| Formula | Symmetry | System | Method | Remark | Result |
|---|---|---|---|---|---|
| V₂FeNi₆ | C2/m | - | r2SCAN+SOC | - | MCA constant 0.20 MJ/m³; magnetocrystalline anisotropy (MCA) 0.042 meV per magnetic atom; anisotropy field Ba 2.1 T; magnetic hardness parameter κ 2.05; upper bound on (BH)_max 12 kJ/m³ |
| V2CrAs4 | C2/m | - | r2SCAN+SOC | - | MCA constant 0.20 MJ/m³; magnetocrystalline anisotropy (MCA) 0.051 meV per magnetic atom; anisotropy field Ba 1.3 T; magnetic hardness parameter κ 1.30; upper bound on (BH)_max 30 kJ/m³ |
| Co₂Rh₉Pt | P4/mmm | - | r2SCAN+SOC | - | MCA constant 0.72 MJ/m³; magnetocrystalline anisotropy (MCA) 0.37 meV per magnetic atom |
| HfZr₂IrCu₂Al₃ | Amm2 | 193Ir Mössbauer effect | DFT (r2SCAN) | - | electric quadrupole splitting at the iridium nucleus -2.11 mm/s; principal EFG component Vzz at the Ir site -13.7 ×10²¹ V/m²; (Vxx − Vyy)/Vzz at the Ir site 0.07 |
| YPtCrO₆ | P3̄1c | - | DFT (r2SCAN) | - | spin wave stiffness D 627 meV Å²; exchange stiffness constant Aex 2.3 pJ/m |
| monoclinic V₂O₅(001)/tetragonal BaAu₂O₄(100) | - | - | r2SCAN+rVV10 with HSE06 band edges | - | valence-band offset (V₂O₅ minus BaAu₂O₄) -1.57 eV; conduction-band offset (V₂O₅ minus BaAu₂O₄) -1.74 eV |
| Rb₅LiO₂Te | P4/mmm | lithium antisite on the rubidium site, 4i, frac. coords. 0 0.5 0.26, growth conditions minimizing the defect's E_form | r2SCAN+rVV10 with HSE06 band edges | - | ΔEf(q = 0) with the Fermi energy at the VBM 1.05 eV |
| MnIrSi | P6̄2m | 193Ir Mössbauer effect | DFT (r2SCAN) | - | electric quadrupole splitting at the iridium nucleus 1.51 mm/s; principal EFG component Vzz at the Ir site 9.21 ×10²¹ V/m²; (Vxx − Vyy)/Vzz at the Ir site 0.62 |
| SrPtSn₂ | Cmcm | - | DFT (r2SCAN) | - | principal EFG component Vzz at the Pt site -6.34 ×10²¹ V/m²; (Vxx − Vyy)/Vzz at the Pt site 0.45 |
| Sr2Fe2Si2C | C2/m | - | DFT (r2SCAN) | The state that began with all its spins parallel has lost its moments, and lies 31 meV per spin above this order in r2SCAN, which is far less than parallel spins do in the model. So its spins don't follow the model, and none of these values can be relied on | paramagnetic Curie–Weiss temperature -469 K |
| BaAuF₄ | I4/mcm | - | DFT (r2SCAN) | - | principal EFG component Vzz at the Au site 2.77 ×10²¹ V/m²; (Vxx − Vyy)/Vzz at the Au site 0.34 |
| CuNi2IrO6 | P1 | - | r2SCAN+U | - | principal EFG component Vzz at the Ir site -13.0 ×10²¹ V/m²; (Vxx − Vyy)/Vzz at the Ir site 0.53 |
| Zr2Fe3Cu | P63/mmc | - | r2SCAN+SOC | - | μ_orb of Zr (spins ∥ c) -0.013 μB; μ_orb of Fe (spins ∥ c) 0.047 μB; orbital magnetic moment of zirconium with spins along the a axis -0.009 μB; orbital magnetic moment of iron with spins along the a axis 0.042 μB |
| Ba₃Cr₂NbO₉ | P3̄m1 | - | hybrid DFT (HSE06) | - | max. abs. magnetic moment per Cr atom (within atomic spheres) 2.46 μB |
| BiN₂F₅ | Immm | hole carriers | HSE06+SOC | The holes are so heavy that they may hop rather than move in bands, which the calculation assumes | Seebeck coefficient at 300 K and a carrier concentration of 1e+18 cm⁻³ 838 μV/K; Seebeck coefficient at 300 K and a carrier concentration of 1e+19 cm⁻³ 640 μV/K; Seebeck coefficient at 300 K and a carrier concentration of 1e+20 cm⁻³ 441 μV/K; Seebeck coefficient at 300 K and a carrier concentration of 1e+21 cm⁻³ 240 μV/K |
| Cu₂CdGeTeSe₃ | Cm | - | r2SCAN+rVV10 | - | square root of the per-axis mean-square displacement (MSD) of Cu at 298 K 0.138 Å; square root of the per-axis mean-square displacement (MSD) of Cd at 298 K 0.134 Å; square root of the per-axis mean-square displacement (MSD) of Ge at 298 K 0.098 Å; square root of the per-axis mean-square displacement (MSD) of Te at 298 K 0.108 Å; square root of the per-axis mean-square displacement (MSD) of Se at 298 K 0.108 Å |
| florenskyite (TiFeP) | - | - | r2SCAN+SOC | - | orbital magnetic moment of iron with spins along the a axis 0.045 μB; orbital magnetic moment of iron with spins along the b axis 0.043 μB |
| IrAl5 | I4/mcm | - | DFT (r2SCAN) | - | principal EFG component Vzz at the Ir site 4.81 ×10²¹ V/m²; (Vxx − Vyy)/Vzz at the Ir site 0.00; Ir NQCC (absolute value) 94.8 MHz; highest ν_NQR(Ir) 47.4 MHz |
| Rb₂As₃ | Fmmm | n-type carriers | HSE06+SOC | - | Seebeck coefficient at 600 K and a carrier concentration of 1e+18 cm⁻³ -712 μV/K; Seebeck coefficient at 600 K and a carrier concentration of 1e+19 cm⁻³ -516 μV/K; Seebeck coefficient at 600 K and a carrier concentration of 1e+20 cm⁻³ -324 μV/K; Seebeck coefficient at 600 K and a carrier concentration of 1e+21 cm⁻³ -159 μV/K |
| MgRhAsO₆ | P3̄1c | - | hybrid DFT (HSE06) | - | max. abs. magnetic moment per Rh atom (within atomic spheres) 0.82 μB; max. abs. magnetic moment per O atom (within atomic spheres) 0.21 μB |
| Si₂(CN₂)N₂ | Aea2 | - | DFT (r2SCAN) | signs depend on the cell's orientation | electro-optic coefficient r51 -0.25 pm/V; electro-optic coefficient r13 -0.13 pm/V |
| La2IrCuGe4 | Amm2 | - | DFT (r2SCAN) | - | principal EFG component Vzz at the Ir site 3.04 ×10²¹ V/m²; (Vxx − Vyy)/Vzz at the Ir site 0.49; Ir NQCC (absolute value) 59.9 MHz; highest ν_NQR(Ir) 31.1 MHz |
| BaSrCa₂ | Cm | - | DFT (r2SCAN) | - | total DOS at the Fermi energy 0.60 per eV per atom; unrenormalized Sommerfeld coefficient γ0 5.64 mJ/(mol K²) |
| LaMn2As2 | I4/mmm | - | r2SCAN+SOC | - | μ_orb of Mn (spins ∥ c) 0.019 μB; orbital magnetic moment of manganese with spins along the a axis 0.020 μB |
| Pd(001) on LiTaO3(11−20) (lithium niobate structure) | - | - | r2SCAN+rVV10 | this method failed a lab check: a work of adhesion's change between two substrates | interfacial work of separation 1.01 J/m²; work of adhesion (limited to the metal's work of cohesion) 1.01 J/m²; contact angle (CA) 121 degrees |
| MnNiAs₄ | P2/m | - | r2SCAN+SOC | - | orbital magnetic moment of manganese with spins along [0.95 0 1] 0.023 μB; orbital magnetic moment of nickel with spins along [0.95 0 1] 0.005 μB; orbital magnetic moment of manganese with spins along the b axis 0.011 μB |
| Nb₂FePt | P4/mmm | - | r2SCAN+SOC | - | μ_orb of Nb (spins ∥ c) -0.010 μB; μ_orb of Fe (spins ∥ c) 0.051 μB; orbital magnetic moment of platinum with spins along the a axis 0.023 μB |
| cubic InP(100)/tetragonal CdSnP₂(100), lattice match 2 | - | - | hybrid DFT (HSE06) | not checked against measurements | conduction-band offset (InP minus CdSnP₂) 0.15 eV |
| AlTi₂VO₆ | P1 | - | r2SCAN+SOC | - | orbital magnetic moment of vanadium with spins along [0.40 1 0.24] -0.023 μB; orbital magnetic moment of vanadium with spins along [1 −0.73 0.08] -0.023 μB |
| GdCl3 | Cmcm | - | r2SCAN+SOC | - | μ_orb of Gd (spins ∥ c) 0.017 μB; orbital magnetic moment of gadolinium with spins along the b axis 0.016 μB |
| Ba5Au2 | C2/c | 197Au Mössbauer spectrum | DFT (r2SCAN) | - | electric quadrupole splitting at the gold nucleus 1.92 mm/s; principal EFG component Vzz at the Au site 16.8 ×10²¹ V/m²; (Vxx − Vyy)/Vzz at the Au site 0.68 |
| antiperovskite Ni₃CuN | - | - | DFT (r2SCAN) | - | spin wave stiffness D 889 meV Å²; exchange stiffness constant Aex 7.5 pJ/m |